Task: estimate the ωB97M-V//ωB97X-D3(BJ) result for the gas-phase dissociation Ir(iPr-amd)(CO)⁻ → Ir(CO)⁻ + iPr-amd (iPr-amd: N,N'-diisopropylacetamidinato) (remark: not checked against measurements).
Answer: E_diss at 0 K 3.89 eV

Task: estimate the ωB97M-V//ωB97X-D3(BJ) result for the gas-phase dissociation Ru(chd)(CO)⁻ → Ru(CO)⁻ + chd (chd: 1,3-cyclohexadiene) (remark: not checked against measurements).
Answer: E_diss at 0 K 2.27 eV

Q: What does ωB97M-V//ωB97X-D3(BJ) give for the gas-phase dissociation nBuSH⁻ (in loosely held pieces) → CH3CH2CH2CHSH + H⁻ (parent molecule: 1-butanethiol) (remark: not checked against measurements; the ion is at best metastable)?
A: The E_diss at 0 K is 2.59 eV.

Q: What does ωB97M-V//ωB97X-D3(BJ) give for gas-phase fragmentation of the TaHF2⁻ anion to TaF2⁻ and atomic hydrogen (remark: not checked against measurements; a ground state's spin is unsure)?
A: The E_diss at 0 K is 2.57 eV.

Q: What does ωB97M-V//ωB97X-D3(BJ) give for the dissociation of WClBr2⁻ into WBr2 and Cl⁻ in the gas phase (remark: not checked against measurements)?
A: The E_diss at 0 K is 2.89 eV.

Task: estimate the ωB97M-V//ωB97X-D3(BJ) result for gas-phase fragmentation of the VO(NH2)⁻ anion to V(NH2)⁻ and atomic oxygen (remark: not checked against measurements).
Answer: E_diss at 0 K 6.72 eV

Q: What does ωB97M-V//ωB97X-D3(BJ) give for the gas-phase dissociation Mo(EtCp)(CO)⁺ → Mo(EtCp) + CO⁺ (remark: not checked against measurements)?
A: The E_diss at 0 K is 10.21 eV.

Task: estimate the ωB97M-V//ωB97X-D3(BJ) result for the dissociation of YO⁺ into Y and O⁺ in the gas phase (remark: not checked against measurements; an atom's spin-orbit lowering may be too small).
Answer: E_diss at 0 K 14.71 eV

Q: What does ωB97M-V//ωB97X-D3(BJ) give for the gas-phase dissociation Ni(MeCp)(allyl)⁺ (rearranged) → Ni(allyl)⁺ + MeCp (remark: not checked against measurements)?
A: The E_diss at 0 K is 3.82 eV.

Q: What does ωB97M-V//ωB97X-D3(BJ) give for the gas-phase dissociation acnac⁻ → CH3C(O)CHC(CH3)N + CH3⁻ (parent molecule: the neutral radical of the 4-methylamino-3-penten-2-onato ligand) (remark: not checked against measurements)?
A: The E_diss at 0 K is 5.28 eV.

Task: estimate the ωB97M-V//ωB97X-D3(BJ) result for F loss from SnF(NH2)3⁺ to give Sn(NH2)3⁺ in the gas phase (remark: not checked against measurements; a structure keeps a stray imaginary mode).
Answer: E_diss at 0 K 2.60 eV

Task: estimate the ωB97M-V//ωB97X-D3(BJ) result for gas-phase fragmentation of the AsO2F⁻ anion to AsOF⁻ and atomic oxygen (remark: not checked against measurements).
Answer: E_diss at 0 K 4.18 eV

Q: What does ωB97M-V//ωB97X-D3(BJ) give for gas-phase Ni–S bond cleavage in NiS⁻ yielding Ni⁻ + S (remark: not checked against measurements; a ground state's spin is unsure)?
A: The E_diss at 0 K is 4.15 eV.

Q: What does ωB97M-V//ωB97X-D3(BJ) give for the gas-phase dissociation MoCl3(OiPr)⁺ → MoCl3 + OiPr⁺ (rearranged) (remark: not checked against measurements)?
A: The E_diss at 0 K is 0.92 eV.

Q: What does ωB97M-V//ωB97X-D3(BJ) give for the gas-phase dissociation Zr(SiMe3)Cl3⁻ → Zr(SiMe3)Cl2⁻ + Cl (remark: not checked against measurements)?
A: The E_diss at 0 K is 5.26 eV.

Q: What does ωB97M-V//ωB97X-D3(BJ) give for the gas-phase dissociation MgH(NMe2)⁺ → MgH + NMe2⁺ (remark: not checked against measurements; a ground state's spin is unsure; the ion is taken intact, though it has a lower isomer)?
A: The E_diss at 0 K is 4.52 eV.